Simulation summary

(Li, Sc)-codoped ZnO in the rocksalt structure (16.7% and 16.7% of cation sites, respectively), 0 GPa, Zn32Li8Sc8O48 quasirandom supercell, single configuration / r2SCAN+rVV10 / average Bader charge of Zn 1.32 e / average Bader charge of Sc 2.06 e / average Bader charge of Li 0.90 e / average Bader charge of O -1.38 e
amorphous In-Ga-Zn-O (In:Ga:Zn = 2:3:1), In atom (bonded to 4 O; to 5 O without the defect; 3.79 Å from the defect) at an O vacancy holding one H (charge +1; as H on metal; the missing O was bonded to 1 In, 1 Ga and 2 Zn; nearest metals Zn at 1.9 Å, Zn at 2.0 Å, Ga at 2.1 Å, In at 2.4 Å and In at 3.3 Å) / r2SCAN (remark: such values missed their lab check, which had only other elements; a learned potential made the glass) / ¹¹⁵In quadrupole coupling C_Q (eQV_zz/h) 597 MHz / electric field gradient asymmetry parameter 0.18